Simulation summary

Compound  Case  Method  Bond length from W to the ligand's alcohol O [Å]  Shortest W–O bond distance to the ligand's carboxyl O [Å]  d_max(W–O_carboxyl) [Å]  Shortest bond length from W to oxo [Å]  Longest bond length from W to oxo [Å]  W–O distance to the hydroxido ligand [Å]
[WO₂(C₆H₆O₇)(OH)]⁻(aq)  distorted octahedral, singlet, ligand bound by 1 alcohol O and 2 carboxyl O, protonated at carboxyl O ×2; ligand, in any protonation state: citrate  B3LYP-D4/C-PCM with no outer waters  1.957  2.199  2.459  1.740  1.747  1.929